Simulation summary

gas-phase reaction YCl2(NEt2) → YCl2 + NEt2
functional: PBE0-D3(BJ)
d(Y-N) to the leaving ligand in the reactant: 2.111 Å
sum of Wiberg-Mayer bond orders to the leaving ligand: 0.92
relaxed bond stiffness (inverse compliance) of the bond being cleaved: 244 N/m
q_Bader(leaving ligand) in the reactant: -0.61 e
De (frozen fragment geometries): 373 kJ/mol

gas-phase reaction YCl3(NCMe) → YCl3 + MeCN, NCMe: acetonitrile
functional: PBE0-D3(BJ)
d(Y-N) to the leaving ligand in the reactant: 2.401 Å
sum of Wiberg-Mayer bond orders to the leaving ligand: 0.38
relaxed bond stiffness (inverse compliance) of the bond being cleaved: 90 N/m
q_Bader(leaving ligand) in the reactant: 0.06 e
De (frozen fragment geometries): 137 kJ/mol